First-principles data

With r²SCAN+rVV10, we obtain for Fm-3m ScSe(100) on F-43m TiNiSn(100) (remark: this method failed a lab check: work of separation) a work of separation per unit area of 1.44 J m-2.

Calculations on a-Al$_{0.9}$Ca$_{0.1}$O$_{1.45}$ deposited on GaN with r2SCAN meta-GGA (remark: a learned potential made the glass) yield a volumetric mass density of the gate dielectric of 2.74 g/cm^3 and an electronic dielectric constant of the gate insulator of 2.58.

Calculations on c-BN(110) deposited on In$_{2}$O$_{3}$(110) with r²SCAN+rVV10 with HSE06 band edges yield a valence band lineup (BN measured from In$_{2}$O$_{3}$) of 1.41 eV and a conduction band lineup (BN measured from In$_{2}$O$_{3}$) of 4.60 eV.

With r²SCAN+rVV10, we obtain for WSi$_{2}$(110)/1L-ZrS$_{2}$ an unrelaxed work of separation W$_{sep}$ of 0.981 J m-2, a vertical distance between the monolayer and the surface of 2.62 angstrom, a contact work function of 4.29 eV and a sheet-induced vacuum level shift of 0.934 eV.

With r²SCAN+rVV10, we obtain for a film of tetragonal PbTiO$_{3}$(100) on MgAl$_{2}$O$_{4}$(100) a d$_{min}$ (film–substrate) of 1.85 angstrom.

Calculations on ScAlN$_{2}$(100) [wurtzite (11-20)] deposited on MoSe$_{2}$(0001) with r²SCAN+rVV10 with HSE06 band edges yield a valence band lineup (ScAlN$_{2}$ measured from MoSe$_{2}$) of 0.665 eV and a conduction band lineup (ScAlN$_{2}$ measured from MoSe$_{2}$) of 3.47 eV.

With r²SCAN+rVV10 with HSE06 band edges, we obtain for TiPtSn(100) deposited on Cu$_{2}$ZnGeTe$_{4}$(100), lattice match 2 a valence band lineup (TiPtSn measured from Cu$_{2}$ZnGeTe$_{4}$) of -0.282 eV and a conduction band lineup (TiPtSn measured from Cu$_{2}$ZnGeTe$_{4}$) of 0.534 eV.

With r²SCAN+rVV10 with HSE06 band edges, we obtain for a Ti$_{2}$InN(0001) contact to Nd$_{2}$O$_{2}$Te(103) (remark: this method failed a lab check: a barrier's change between two metals on one substrate; 4f levels left out) a barrier height Φ$_{Bn}$ of 0.139 eV and a barrier height Φ$_{Bp}$ of 2.03 eV.

Calculations on I41/amd SrCu2O2(100) on I4122 CdAs2(110) with r²SCAN+rVV10 with HSE06 band edges yield a valence band lineup (SrCu$_{2}$O$_{2}$ measured from CdAs$_{2}$) of -0.257 eV and a conduction band lineup (SrCu$_{2}$O$_{2}$ measured from CdAs$_{2}$) of 1.93 eV.

Calculations on a film of Zr on AlGaSb$_{2}$(110) with r²SCAN with HSE06 band edges (remark: this method failed a lab check: a barrier's change between two contacts on one III–V crystal; this method failed a lab check: a barrier's change between two nitrides or other such compounds on Si or Ge) yield a barrier height Φ$_{Bn}$ of 0.463 eV and a barrier height Φ$_{Bp}$ of 0.385 eV.

With r²SCAN+rVV10, we obtain for a film of In$_{4}$Sn$_{3}$O$_{12}$(001) on NaYS$_{2}$(0001) a work of separation per unit area of 0.886 J m-2, a d$_{min}$ (film–substrate) of 2.16 angstrom and an interfacial dipole energy of 2.69 eV.

With HSE06 + SOC, we obtain for In0.0625Ga0.9375As0.75P0.25/In0.4375Al0.5Ga0.0625As on In0.375Al0.625As(001) a conduction band lineup (In$_{0.4375}$Al$_{0.5}$Ga$_{0.0625}$As measured from In$_{0.0625}$Ga$_{0.9375}$As$_{0.75}$P$_{0.25}$) of 0.155 eV, a valence band lineup (In$_{0.0625}$Ga$_{0.9375}$As$_{0.75}$P$_{0.25}$ measured from In$_{0.4375}$Al$_{0.5}$Ga$_{0.0625}$As) of 0.337 eV, a theoretical band gap of In$_{0.0625}$Ga$_{0.9375}$As$_{0.75}$P$_{0.25}$ of 0.978 eV and a theoretical band gap of In$_{0.4375}$Al$_{0.5}$Ga$_{0.0625}$As of 1.47 eV.